DFT results

LDA predicts that Ge3C2 in Imm2 has an average DOS within approximately ±0.2 eV of the Fermi level of 0.058 states/eV per atom.

r²SCAN gives a (100) slab of YAuCuSi2 (~10 Å thick) an average DOS within approximately ±0.2 eV of the Fermi level of 0.361 states/eV per atom.

HSE06 predicts that SrCuAlN in P4/nmm, tetragonal has an average DOS within approximately ±0.4 eV of the Fermi level of 0.200 states/eV per atom.

rVV10 predicts that the neutral point defect H_i in pyrite-type SnN2 (Sn-rich case, periodic cell with 24 atoms) (remark: doubtful: it includes the strain energy of another functional's geometry) has a formation energy E_f of 2.88 eV.

TM predicts that a (0001) slab of Cr3N2 (~7 Å thick, outermost N replaced by O) has an average DOS within approximately ±0.2 eV of the Fermi level of 1.024 states/eV per atom.

r²SCAN gives the neutral point defect V_N (site 1 of 5) in In8N5As3 in P3m1, trigonal (48-atom simulation cell) an average outward relaxation of the first-neighbor shell around the defect of -0.104 angstrom and a max. displacement of host atoms of 0.813 angstrom.

r²SCAN gives the (100) facet of ordered Hf0.2Ti0.8C in C2/m, monoclinic (slab thickness = 8.9 Å) a calculated bandgap of 0.00 eV.

LDA predicts that the point defect As_Si (site 2 of 3) in CoSi4 in P3_121, trigonal (site fraction 1/24) has an average DOS within approximately ±0.4 eV of the Fermi level of 0.228 states/eV per atom.